Within HISS, a Ge dangling bond (backed by three O) near the interface of nitrided GeO2 on Ge(001) (5.1 Å into the amorphous GeO2 from interface 1, total charge 0, reaction: Ge• + HCl → Ge-Cl + H) (remark: one path at one site in one model; not checked against measurements) is found to have a reaction energy from separated reactants to separated products of 0.66 eV.
Within harmonic transition-state theory on optB88-vdW//rev-vdW-DF2, the reaction MoH2Cp2* → MoH2(Cp)* + (Cp)* on Mo(111) (remark: the same calculation in rev-vdW-DF2 missed its lab check on barriers; the barrier may be far too high, as the path may not begin at the reactant's lowest pose; it probably has a faster way to split; no saddle, as the path falls straight to the products) is found to have a log10 of the backward rate constant in s⁻¹ (300 °C, per site at unit coverages) of -3.2 and a log10 of the reaction probability per collision from the gas (300 °C) of 0.0.
Within LAK on r2SCAN geometries, BAs:Ge (F-43m, [Ge] = 2.3×10²¹ cm⁻³, 6.25% of the B sublattice) (periodic dopants in the neutral charge state, lattice vectors of the r2SCAN-relaxed undoped host, spin-orbit effects omitted) (remark: not checked against measurements) is found to have a shift of the valence band edge on doping (aligned at the host's cores) of -0.052 eV, a spectral weight kept by the valence band edge of 98 %, a share of the valence band edge on Ge of 4.2 %, a shift of the conduction band edge on doping (aligned at the host's cores) of -0.217 eV, a spectral weight kept by the conduction band edge of 94 % and a share of the conduction band edge on Ge of 9.1 %.
the reaction N2H4* → NH2NH* + H* on Ru(0001) precovered with 2.9 TMM per nm² (1.02 nm² cell, tmm: trimethylenemethane) was studied in RPBE//rev-vdW-DF2, where its reverse activation barrier from the separately adsorbed products equals 1.27 eV and its energy of the transition state less that on the clean surface, both relative to the gas equals 1.44 eV.
An F atom (in C5HF6O2; bonded to C; one of 6 alike) of reacted hexafluoroacetylacetone (enol) (split into C5HF6O2 (on Y) and H (on O)) on Y2O3(111) (bixbyite, hydroxylated, bridging OH: 3.1 nm⁻²) (coverage 0.52 × 10¹⁴ cm⁻²) was studied in r2SCAN on r2SCAN+rVV10 geometries (remark: other products may be lower), where its Bader charge of F (ground state) equals -0.66 e, its Bader charge of F (with the core hole, counting its charge) equals 0.07 e, its adsorbate's gain of Bader electrons with the core hole (which overstates the charge transfer) equals 0.09 and its range of the initial-state F 1s shifts over the like atoms (highest less lowest) equals 0.29 eV.
Within PBEsol on HSE06 geometries, the magnesium-germanium pair (MgSi–GeSi) in low quartz (SiO2) (charge -1, spin 1/2, about C1 symmetry, nucleus: Si with 4 O at 1.61 to 1.63 Å, 3.76 Å from the atom with the most spin) (remark: HSE06, which gave the structure, may spread the hole too far; the isotropic part lacks core polarization) is found to have an isotropic ²⁹Si hyperfine coupling a of 17.0 MHz and an axial ²⁹Si hyperfine coupling b (A∥ = a + 2b) of -1.26 MHz.
C bound to the N vacancy in N1 Ta1 [#189] (C coordinated by 5 Ta) was studied in r2SCAN, where its Bader charge of C equals -1.76 e and its Bader volume of C equals 10.7 Å³.
Within r2SCAN+rVV10, the band of the symmetric Si-N stretch of NH bonded to two Si (mixed with the symmetric Si-C stretch of CH3 bonded to Si; rock of CH3 bonded to Si; one mode per cell) at the reacting site after the step N-H* + SiMe2(NMe2)2 → N-SiMe2(NMe2)* + HNMe2 on NH2/NH-terminated β-Si3N4(0001) (6.0 NH2 nm⁻², 6.0 NH nm⁻²) (computational cell 1.5 nm² in area) (remark: the product may have lower forms) is found to have a mean length of the stretching bonds of 1.718 Å and a Cartesian force constant between the bond's two atoms (along the bond) of 19.7 eV/Å².
a Bi monomer on Ir(100) was studied in RPBE (remark: the same calculation in r2SCAN+rVV10 missed its lab check on metal adatoms), where its adsorption energy from the free atom (negative if bound) equals -4.593 eV.
A free-standing [100] NW (diameter 1.15 nm) of Al3 Zr1 [#139] (D0₂₃ structure, 24 atoms per repeat unit, composition Al18Zr6) was studied in r2SCAN (remark: magnetic here, unlike the bulk, perhaps spuriously), where its mean change in bond length on relaxing from the ideal cut equals -1.3 % and its largest distance between nuclei across the wire equals 10.6 Å.
Within transition-state theory on HSE06-D3(BJ)//r2SCAN+rVV10, the reaction SiCl4(g) → SiCl3* + Cl* (dissociative adsorption) at neighbouring atoms of two dimers in one row (bare Si and bare Si) on H/Si(001)-(2×1), H-covered everywhere but the reaction site (slab model with a 2.36 nm² lateral cell) (remark: r2SCAN+rVV10 missed its lab check on barriers) is found to have a log10 of the rate constant of crossing the barrier in s⁻¹ (from the adsorbed state, 800 °C) of 10.2 and a log10 of the rate constant of crossing the barrier in s⁻¹ (from the adsorbed state, 1000 °C) of 10.6.
Within DD-PBE0 on HSE06 geometries, the vacancy-manganese pair (VGa–MnGa) in Ga1 N1 (charge 0, spin 5/2, about Cs symmetry, nucleus: Ga with 4 N at 1.92 to 1.95 Å, 5.54 Å from the atom with the most spin, mean of 2 alike) (remark: may be spin-contaminated) is found to have a quadrupole coupling eQVzz/h of ⁶⁹Ga of 11.2 MHz and a net spin on the atom (in its Voronoi cell) of -0.005 electrons.